Task: estimate the DFT (PBEsol) result for the band of the O-H stretch of weakly hydrogen-bonded OH bonded to two Zn (one mode per cell) at the reacting site after the step O-AlCl2* + H2O → O-AlCl(OH)* + HCl (earlier: AlCl3 monomer binds at O-H and loses Cl as HCl) on a-InGaZnO4 with 6.9 surface OH sites per nm² (1.2 nm² surface cell) (remark: such values missed their lab check in r2SCAN+rVV10; one small patch, and a learned potential made the glass; the product may have lower forms).
Answer: harmonic wavenumber 3481 cm-1

Task: estimate the rev-vdW-DF2 result for the band of the N-C stretch of CH2 bonded to C and N (mixed with the N-C stretch of CH3 bonded to N; 2 modes per cell) at the reacting site after the step N-H* + Hf(NEtMe)4 → N-Hf(NEtMe)3* + HNEtMe on (101) surface of α-cristobalite SiO2 with 4.9 NH2 groups per nm² (1.6 nm² surface cell) (remark: such values missed their lab check in r2SCAN+rVV10; one of several forms of this termination; the product may have lower forms).
Answer: harmonic wavenumber (intensity-weighted mean) 1145 cm-1

Q: What does PBEsol at r²SCAN's lattice give for C on Al's site next to Y on Al's site in α-Al2O3 (R-3c) (charge -1, C1 symmetry, local vibrational mode: the 2nd highest of 2 found about its light atoms) (remark: its lab check passed, but had no case like this; the structure may be metastable in r2SCAN; may lie within the host's longitudinal optical band)?
A: The harmonic wavenumber is 895 cm-1.

Q: What does DFT (PBEsol) give for the band of the C-H stretch of CH3 bonded to Si (one mode per cell) at the reacting site after the step SiMe3Cl → SiMe3* + Cl* on clean (-111) facet of m-HfO2 (1.3 nm² surface cell) (remark: such values missed their lab check in r2SCAN+rVV10; the product may have lower forms)?
A: The harmonic wavenumber is 2991 cm-1.

Task: estimate the rev-vdW-DF2 result for the band of the bend of CH bonded to two C and Pt (mixed with the rock of CH3 bonded to Pt; the 5th highest in wavenumber of 5 such; 3 modes per cell) at the reacting site after the step Pt(MeCp)Me3 → C9H15Pt* + H* (Pt(MeCp)Me3 dissociates at a C-H bond of the ring's methyl) on p(2×2)-O on Ru(0001) at a quarter monolayer in hcp hollows (1.0 nm² surface cell) (remark: such values missed their lab check in r2SCAN+rVV10; the product may have lower forms).
Answer: harmonic wavenumber (intensity-weighted mean) 787 cm-1

Q: What does DFT (PBEsol) give for the band of the Ge-N stretch of NH2 bonded to Ge (mixed with the wag of NH2 bonded to Ge; one mode per cell) at the reacting site after the step NH3(g) → NH2* + H* (at neighbouring atoms of two dimers in one row (bare Ge and bare Ge)) on Si(001)-2×1 surface without adsorbates (2.4 nm² surface cell) (remark: the product may have lower forms)?
A: The harmonic wavenumber is 548 cm-1.

Q: What does RPBE at r²SCAN's lattice give for the silicon–silicon complex (Si_Ga–Si_Ga) in zinc-blende gallium(III) phosphide (charge 0, Cs symmetry, local vibrational mode: the 3rd highest of 6) (remark: the structure may be metastable in r2SCAN)?
A: The harmonic wavenumber (64-site cell, one k-point) is 475 cm-1.

Q: What does PBEsol at r²SCAN's lattice give for the tin–phosphorus complex (Sn_In–P_In) in zinc-blende indium(III) phosphide (charge +1, Cs symmetry, local vibrational mode: the 3rd highest of 11, mostly of atoms other than the defect's P, in a phonon gap) (remark: its lab check passed, but had no case like this)?
A: The harmonic wavenumber (64-site cell, one k-point) is 273 cm-1.